DFT results

* Ca2Ir5B4 [Fmmm], (001) surface, ending in half a plane of Ir over Ca: r²SCAN work function 3.8 eV
* RuTb2B6(010) surface [Pbam, no. 55], B-terminated, with TbB beneath: r²SCAN work function 3.6 eV
* In4Ni4Ca3(110) surface [I-43m, no. 217], In-terminated, with 2 Ca beneath: r²SCAN work function 3.4 eV
* Ta3FeS6(10-11) surface [P6322, no. 182], Ta-terminated, with S, S, Ta, S, S, Ta, S, S, Ta, S and Fe beneath: r²SCAN work function 4.4 eV
* V2Al5Ge5 [Cmcm], (001) surface, ending in Ge over Al: r²SCAN work function 4.5 eV
* Co4Mn3Ge(001) surface [I4/mmm, no. 139], terminated by 2 Co, with 2 Mn beneath: r²SCAN work function 4.2 eV
* YGe3 [Cmcm], (010) surface, ending in Y over Ge: r²SCAN work function 2.5 eV
* ordered CaAuIn0.5Al1.5(001) surface [Cm, no. 8], terminated by half a layer of Al, with In beneath: r²SCAN work function 4.2 eV